Computed values

| formula | system | method | remark | result |
|---|---|---|---|---|
| 4H-SiC:N (P63mc, [N] = 1.3×10²¹ cm⁻³, 2.78% of Si sites) | periodic array of neutral dopants, site beside 4 C (quasi-cubic), at the undoped r2SCAN lattice, site symmetry m, no spin-orbit coupling | r2SCAN meta-GGA | not checked against measurements; another form is close in energy, and other methods may prefer it; the valence band edge is ill-defined | calculated mean energy of the lowest minority-spin impurity band in the gap (above the valence band edge) 0.26 eV; calculated bottom of the lowest minority-spin impurity band in the gap (above the valence band edge) -0.20 eV; calculated top of the lowest minority-spin impurity band in the gap (above the valence band edge) 0.62 eV; filling of the lowest minority-spin impurity band in the gap 100 %; share on N of the lowest minority-spin impurity band in the gap 19 %; share on N's neighbors of the lowest minority-spin impurity band in the gap 27 % |
| 4H-SiC (P63mc) at a substitutional Ga doping level of 7.6×10²⁰/cm³ (1.56% of C lattice sites) | periodic array of neutral dopants, site beside 4 Si (hexagonal), at the undoped r2SCAN lattice, site symmetry 3m, no spin-orbit coupling | LAK on r2SCAN geometries | not checked against measurements; another form is close in energy, and other methods may prefer it | calculated mean energy of the lowest minority-spin impurity band in the gap (above the valence band edge) 0.91 eV; calculated bottom of the lowest minority-spin impurity band in the gap (above the valence band edge) 0.87 eV; calculated top of the lowest minority-spin impurity band in the gap (above the valence band edge) 0.93 eV; filling of the lowest minority-spin impurity band in the gap 100 %; share on Ga of the lowest minority-spin impurity band in the gap 30 %; share on Ga's neighbors of the lowest minority-spin impurity band in the gap 26 % |
| 4H-SiC (P63mc) with Ga on 2.78% of the C sites (1.3×10²¹ cm⁻³) | periodic array of neutral dopants, site beside 4 Si (hexagonal), at the undoped r2SCAN lattice, site symmetry 3m, no spin-orbit coupling | LAK on r2SCAN geometries | not checked against measurements; another form is close in energy, and other methods may prefer it; the valence band edge is ill-defined | calculated mean energy of the lowest minority-spin impurity band in the gap (above the valence band edge) 0.72 eV; calculated bottom of the lowest minority-spin impurity band in the gap (above the valence band edge) 0.63 eV; calculated top of the lowest minority-spin impurity band in the gap (above the valence band edge) 0.81 eV; filling of the lowest minority-spin impurity band in the gap 100 %; share on Ga of the lowest minority-spin impurity band in the gap 31 %; share on Ga's neighbors of the lowest minority-spin impurity band in the gap 27 % |
| 4H-SiC:Al (P63mc, [Al] = 3.0×10²¹ cm⁻³, 6.25% of C sites) | periodic array of neutral dopants, site beside 4 Si (hexagonal), at the undoped r2SCAN lattice, site symmetry 3m, no spin-orbit coupling | TASK on r2SCAN geometries | not checked against measurements; another form is close in energy, and other methods may prefer it | calculated mean energy of the lowest minority-spin impurity band in the gap (above the valence band edge) 0.62 eV; calculated bottom of the lowest minority-spin impurity band in the gap (above the valence band edge) -0.06 eV; calculated top of the lowest minority-spin impurity band in the gap (above the valence band edge) 1.18 eV; filling of the lowest minority-spin impurity band in the gap 100 %; share on Al of the lowest minority-spin impurity band in the gap 20 %; share on Al's neighbors of the lowest minority-spin impurity band in the gap 35 % |